Computed values

Formula  Space group  System  Method  Remark  Result
InAl3N4  Cmmm  Cd substituting for In, 1 in 4  HSE06 hybrid DFT  -  calculated gap between filled and empty levels 0.000 eV
hafnium zirconium titanium sulfide HfZr2TiS8  P-3m1  P atom occupying a S lattice site (site 1 of 4), substitution level 1/24  r2SCAN+D3(BJ)  -  calculated gap between filled and empty levels 0.000 eV
graphite (C)  P6_3/mmc  substitutional S (site 1 of 2), substitution level 1/48  DFT-LDA  -  calculated gap between filled and empty levels 0.000 eV
GaAl5P2As4  P3m1  neutral antisite Al on the P sublattice (next to 4 Al), supercell size: 48 atoms  HSE06 hybrid DFT  -  calculated gap between filled and empty levels 0.123 eV; largest spin moment on one atom 0.377 μB
InAlB2P4  Pmm2  neutral P vacancy (site 1 of 3), supercell size: 32 atoms  HSE06 hybrid DFT  -  calculated gap between filled and empty levels 0.000 eV; net spin moment of the cell 1 μB; largest spin moment on one atom 0.157 μB
Ba2SiTe4  P21/m  La substituting for Ba (site 2 of 2), 1 in 8  vdW-DF  -  calculated gap between filled and empty levels 0.000 eV
CsAlTe3  P21/c  Ba substituting for Cs, 1 in 8  DFT (PBEsol)  -  calculated gap between filled and empty levels 0.399 eV
Cu2ZnGeTe4  I-42m  Nb substituting for Cu, 1 in 8  HSE06 hybrid DFT  doubtful: the moment doesn't fit the electron count, so bands are partly filled on this k-mesh  calculated gap between filled and empty levels 0.000 eV; net spin moment of the cell 0.750 μB; largest spin moment on one atom 0.923 μB
indium bismuth oxide InBiO4  Cmmm  S atom occupying an O lattice site (next to 2 Bi and 1 In), substitution level 1/16  EV93  doubtful: the k-points may have missed a band edge, or a crossing of bands  calculated gap between filled and empty levels 0.031 eV
tin silicide Sn3Si5  P-4m2  Ga atom occupying a Sn lattice site (site 2 of 2), substitution level 1/12  DFT (PBEsol)  -  calculated gap between filled and empty levels 0.000 eV
strontium tin oxide Sr6Sn2O  P2_1/c  neutral Sr vacancy (site 2 of 3), supercell size: 36 atoms  PBEsol+D3  -  calculated gap between filled and empty levels 0.000 eV
cesium actinium yttrium sulfide Cs2AcYS4  P2/m  As atom occupying a S lattice site (next to 2 Ac and 1 Y), substitution level 1/16  DSH  -  calculated gap between filled and empty levels 1.916 eV; net spin moment of the cell 1 μB; largest spin moment on one atom 0.581 μB